Computed values

LAK gives Pd3Bi2Se2 [C2/m] (r2SCAN structure, axes c < b < a) a ρ_0λ from the directionally averaged conductivity in the constant-mean-free-path approximation of 25.7 ×10⁻¹⁶ Ω m².
TASK predicts that cubic intermetallic Li₂AgAl [F4̄3m] (remark: not checked against measurements) has a ρλ at constant λ of 8.90 ×10⁻¹⁶ Ω m².
LAK predicts that cubic intermetallic PdAl [P2₁3] (remark: not checked against measurements) has a ρλ at constant λ of 18.1 ×10⁻¹⁶ Ω m².
r2SCAN+SOC gives tetragonal intermetallic SrMgIn₃ [I4̄m2] (relaxed using the r2SCAN functional) a ρλ along the a axis at constant λ of 20.9 ×10⁻¹⁶ Ω m², a ρλ along the c axis at constant λ of 45.6 ×10⁻¹⁶ Ω m² and a ρ_0λ from the directionally averaged conductivity in the constant-mean-free-path approximation of 25.5 ×10⁻¹⁶ Ω m².
r2SCAN+SOC gives filled skutterudite LaP₁₂Ru₄ (relaxed using the r2SCAN functional) a ρλ at constant λ of 50.7 ×10⁻¹⁶ Ω m².
r2SCAN+SOC predicts that tetragonal intermetallic Ca₅Pt₃ [I4/mcm] (relaxed using the r2SCAN functional) has a ρλ along the a axis at constant λ of 42.0 ×10⁻¹⁶ Ω m², a ρλ along the c axis at constant λ of 30.2 ×10⁻¹⁶ Ω m² and a ρ_0λ from the directionally averaged conductivity in the constant-mean-free-path approximation of 37.2 ×10⁻¹⁶ Ω m².
r2SCAN+SOC gives orthorhombic intermetallic LaRhZn [Pnma] (r2SCAN cell and atomic positions, with c > a > b) a ρλ along the a axis at constant λ of 28.9 ×10⁻¹⁶ Ω m², a ρλ along the b axis at constant λ of 16.5 ×10⁻¹⁶ Ω m², a ρλ along the c axis at constant λ of 38.1 ×10⁻¹⁶ Ω m² and a ρ_0λ from the directionally averaged conductivity in the constant-mean-free-path approximation of 24.7 ×10⁻¹⁶ Ω m².
HSE06 predicts that B2 ScRu [Pm-3m] (r2SCAN structure) has a ρλ at constant λ of 7.26 ×10⁻¹⁶ Ω m².
PBEsol gives orthorhombic scandium platinum germanide (ScPtGe) [Pnma] (r2SCAN cell and atomic positions, with c > a > b) a ρλ along the a axis at constant λ of 19.1 ×10⁻¹⁶ Ω m², a ρλ along the b axis at constant λ of 11.7 ×10⁻¹⁶ Ω m², a ρλ along the c axis at constant λ of 27.6 ×10⁻¹⁶ Ω m² and a ρ_0λ from the directionally averaged conductivity in the constant-mean-free-path approximation of 17.3 ×10⁻¹⁶ Ω m².
PBEsol gives GaTa4Se8 [F-43m] (r2SCAN structure) a ρλ at constant λ of 48.6 ×10⁻¹⁶ Ω m².
r2SCAN+SOC gives tetragonal intermetallic BaAu₂Sn₂ [P4/nmm] (relaxed using the r2SCAN functional) a ρλ along the a axis at constant λ of 13.2 ×10⁻¹⁶ Ω m², a ρλ along the c axis at constant λ of 35.2 ×10⁻¹⁶ Ω m² and a ρ_0λ from the directionally averaged conductivity in the constant-mean-free-path approximation of 16.7 ×10⁻¹⁶ Ω m².
PBEsol predicts that CaNi12B6 [R-3m] (r2SCAN structure) has a ρλ along the a axis at constant λ of 14.5 ×10⁻¹⁶ Ω m², a ρλ along the c axis at constant λ of 13.7 ×10⁻¹⁶ Ω m² and a ρ_0λ from the directionally averaged conductivity in the constant-mean-free-path approximation of 14.2 ×10⁻¹⁶ Ω m².
PBEsol gives Y3Ni4B4C3 [I4/mmm] (r2SCAN structure) a ρλ along the a axis at constant λ of 17.4 ×10⁻¹⁶ Ω m², a ρλ along the c axis at constant λ of 26.7 ×10⁻¹⁶ Ω m² and a ρ_0λ from the directionally averaged conductivity in the constant-mean-free-path approximation of 19.7 ×10⁻¹⁶ Ω m².
TASK predicts that bcc Li (remark: not checked against measurements) has a ρλ at constant λ of 9.66 ×10⁻¹⁶ Ω m².
PBEsol predicts that hexagonal hafnium sulfide (Hf₂S) [P6₃/mmc] (relaxed using the r2SCAN functional) has a ρλ along the a axis at constant λ of 22.0 ×10⁻¹⁶ Ω m², a ρλ along the c axis at constant λ of 24.7 ×10⁻¹⁶ Ω m² and a ρ_0λ from the directionally averaged conductivity in the constant-mean-free-path approximation of 22.9 ×10⁻¹⁶ Ω m².
PBEsol predicts that tetragonal hafnium silicide (Hf₃Si₂) [P4/mbm] (relaxed using the r2SCAN functional) has a ρλ along the a axis at constant λ of 15.7 ×10⁻¹⁶ Ω m², a ρλ along the c axis at constant λ of 11.1 ×10⁻¹⁶ Ω m² and a ρ_0λ from the directionally averaged conductivity in the constant-mean-free-path approximation of 13.8 ×10⁻¹⁶ Ω m².
LAK gives C54 TiGe2 [Fddd] (with a the shortest axis and c the longest) (remark: not checked against measurements) a ρλ along the a axis at constant λ of 12.6 ×10⁻¹⁶ Ω m², a ρλ along the b axis at constant λ of 14.6 ×10⁻¹⁶ Ω m², a ρλ along the c axis at constant λ of 15.4 ×10⁻¹⁶ Ω m² and a direction-averaged ρ₀λ product (constant mean free path approximation) of 14.1 ×10⁻¹⁶ Ω m².
PBEsol predicts that Ba2Nb5O9 [P4/mmm] (r2SCAN structure) has a ρλ along the a axis at constant λ of 20.5 ×10⁻¹⁶ Ω m², a ρλ along the c axis at constant λ of 120 ×10⁻¹⁶ Ω m² and a ρ_0λ from the directionally averaged conductivity in the constant-mean-free-path approximation of 28.4 ×10⁻¹⁶ Ω m².
HSE06 gives orthorhombic zirconium rhodium germanide (ZrRhGe) [Pnma] (r2SCAN cell and atomic positions, with c > a > b) a ρλ along the a axis at constant λ of 24.1 ×10⁻¹⁶ Ω m², a ρλ along the b axis at constant λ of 15.5 ×10⁻¹⁶ Ω m², a ρλ along the c axis at constant λ of 15.0 ×10⁻¹⁶ Ω m² and a ρ_0λ from the directionally averaged conductivity in the constant-mean-free-path approximation of 17.4 ×10⁻¹⁶ Ω m².
PBEsol predicts that orthorhombic intermetallic Pd₃Bi [Pmma] (structure relaxed with r2SCAN, axes chosen so that a > b > c) has a ρλ along the a axis at constant λ of 21.8 ×10⁻¹⁶ Ω m², a ρλ along the b axis at constant λ of 28.0 ×10⁻¹⁶ Ω m², a ρλ along the c axis at constant λ of 14.9 ×10⁻¹⁶ Ω m² and a ρ_0λ from the directionally averaged conductivity in the constant-mean-free-path approximation of 20.2 ×10⁻¹⁶ Ω m².
PBEsol predicts that eta-phase (Nb₃Ni₂Si) (relaxed using the r2SCAN functional) has a ρλ at constant λ of 25.3 ×10⁻¹⁶ Ω m².
HSE06 predicts that EuGe2-type CaSi₂ (relaxed using the r2SCAN functional) has a ρλ along the a axis at constant λ of 35.9 ×10⁻¹⁶ Ω m², a ρλ along the c axis at constant λ of 64.9 ×10⁻¹⁶ Ω m² and a ρ_0λ from the directionally averaged conductivity in the constant-mean-free-path approximation of 42.2 ×10⁻¹⁶ Ω m².
PBEsol gives B2 MgTl [Pm3̄m] (relaxed using the r2SCAN functional) a ρλ at constant λ of 8.79 ×10⁻¹⁶ Ω m².
HSE06 predicts that hexagonal intermetallic Ba₃Ga₂Al₃ [P6₃/mmc] (relaxed using the r2SCAN functional) has a ρλ along the a axis at constant λ of 32.1 ×10⁻¹⁶ Ω m², a ρλ along the c axis at constant λ of 27.6 ×10⁻¹⁶ Ω m² and a ρ_0λ from the directionally averaged conductivity in the constant-mean-free-path approximation of 30.5 ×10⁻¹⁶ Ω m².
r2SCAN+SOC predicts that C15 LaRh2 [Fd-3m] (r2SCAN structure) has a ρλ at constant λ of 18.1 ×10⁻¹⁶ Ω m².
LAK predicts that L21 AlCu₂Zr (relaxed using the r2SCAN functional) has a ρλ at constant λ of 12.4 ×10⁻¹⁶ Ω m².
RPBE gives TaPd2 [Immm] (remark: not checked against measurements) a ρλ along the a axis at constant λ of 7.44 ×10⁻¹⁶ Ω m², a ρλ along the b axis at constant λ of 8.44 ×10⁻¹⁶ Ω m², a ρλ along the c axis at constant λ of 19.6 ×10⁻¹⁶ Ω m² and a direction-averaged ρ₀λ product (constant mean free path approximation) of 9.87 ×10⁻¹⁶ Ω m².
HSE06 predicts that tetragonal intermetallic ZrCd [P4/nmm] (relaxed using the r2SCAN functional) has a ρλ along the a axis at constant λ of 11.2 ×10⁻¹⁶ Ω m², a ρλ along the c axis at constant λ of 23.5 ×10⁻¹⁶ Ω m² and a ρ_0λ from the directionally averaged conductivity in the constant-mean-free-path approximation of 13.6 ×10⁻¹⁶ Ω m².
r2SCAN gives rhombohedral intermetallic Ca₃Ag₂Al₇ [R3̄m] (relaxed using the r2SCAN functional) a ρλ along the a axis at constant λ of 13.4 ×10⁻¹⁶ Ω m², a ρλ along the c axis at constant λ of 25.9 ×10⁻¹⁶ Ω m² and a ρ_0λ from the directionally averaged conductivity in the constant-mean-free-path approximation of 16.0 ×10⁻¹⁶ Ω m².
r2SCAN+SOC predicts that cubic AlPt₃ (relaxed using the r2SCAN functional) (remark: the lattice has imaginary phonons at 295 K in one or more functionals) has a ρλ at constant λ of 11.6 ×10⁻¹⁶ Ω m².
PBEsol predicts that orthorhombic tungsten cobalt boride (W₂CoB₂) [Immm] (r2SCAN-optimized geometry with lattice parameters a < b < c) has a ρλ along the a axis at constant λ of 10.5 ×10⁻¹⁶ Ω m², a ρλ along the b axis at constant λ of 8.68 ×10⁻¹⁶ Ω m², a ρλ along the c axis at constant λ of 14.8 ×10⁻¹⁶ Ω m² and a ρ_0λ from the directionally averaged conductivity in the constant-mean-free-path approximation of 10.8 ×10⁻¹⁶ Ω m².
HSE06 predicts that cubic lithium cadmium germanide (Li₂CdGe) [Fm3̄m] (relaxed using the r2SCAN functional) (remark: the lattice has imaginary phonons at 295 K in one or more functionals) has a ρλ at constant λ of 12.2 ×10⁻¹⁶ Ω m².